[r²SCAN] ordered LiIn0.5Ga0.5Te2 (I-4): smallest direct gap of the r2SCAN band structure underlying the model = 2.20 eV